DFT results

| Crystal | Symmetry | System | Theory | Remark | Result |
|---|---|---|---|---|---|
| trigonal ordered Ge0.25Sn0.75O2 | P312 | - | DFT (PBEsol) | doubtful | hole mass (harmonic mean over directions) 5.502 m_e |
| orthorhombic GaAl2As3 | Imm2 | under 1.5 GPa pressure | DFT (PBEsol) | - | hole mass (harmonic mean over directions) 0.193 m_e |
| tetragonal Ba2AlSbO6 | P4/mmm | - | DFT (PBE) | doubtful | hole mass (harmonic mean over directions) 1.413 m_e |
| orthorhombic Sr2ScTaO6 | Pmm2 | - | DFT (PBE) | doubtful | hole mass (harmonic mean over directions) 1.576 m_e |
| tetragonal Ba2HfPbO6 | P4/mmm | (001) biaxial strain, ε∥ = +1.5%, ε⊥ = 0 | SCAN | doubtful | hole mass (harmonic mean over directions) 1.572 m_e |
| rhombohedral CsBiF4 | R-3m | under 6 GPa pressure | DFT (PBEsol) | - | hole mass (harmonic mean over directions) 1.618 m_e |
| cubic K3MoI6 | Fm-3m | - | PW91 | - | hole mass (harmonic mean over directions) 2.141 m_e; largest spin moment on one atom 2.330 μB |
| HfSn3O8 | Pmm2 | on the lattice of HfZr3O8 | DFT (PBE) | - | hole mass (harmonic mean over directions) 1.880 m_e |
| monoclinic TaNbO5 | Pm | uniaxially strained by -1% along [001] | DFT-LDA | - | hole mass (harmonic mean over directions) 1.912 m_e; energy relative to the unstrained cell 0.389 meV/atom; uniaxial stress, positive in tension -0.463 GPa |
| monoclinic HfMoO5 | Pm | - | DFT (PBEsol) | - | hole mass (harmonic mean over directions) 1.954 m_e |
| tetragonal Pb2HfZrO6 | P4mm | (100) biaxial strain, ε∥ = +2%, ε⊥ = 0 | DFT (PBE) | doubtful | hole mass (harmonic mean over directions) 0.658 m_e |
| W3MoSe8 | Pmm2 | -3% uniaxial strain along [010] | GFN1-xTB (tight binding) | - | hole mass (harmonic mean over directions) 0.490 m_e; energy relative to the unstrained cell 4.891 meV/atom; uniaxial stress, positive in tension -3.018 GPa |
| orthorhombic AlTaO4 | Cmmm | - | DFT (PBE) | - | hole mass (harmonic mean over directions) 1.711 m_e |
| defect chalcopyrite HgGa2Se4 | I-4 | +1.5% uniaxial strain along [001] | DFT-LDA | - | hole mass (harmonic mean over directions) 0.199 m_e |
| cubic ordered AlP0.5As0.5 | F-43m | - | DFT (PBEsol) | - | hole mass (harmonic mean over directions) 0.277 m_e; energy relative to the P-4m2 order 1.514 meV/atom |
| tetragonal BaCaW2O8 | I-4 | - | DFT (PBEsol) | doubtful | hole mass (harmonic mean over directions) 2.401 m_e |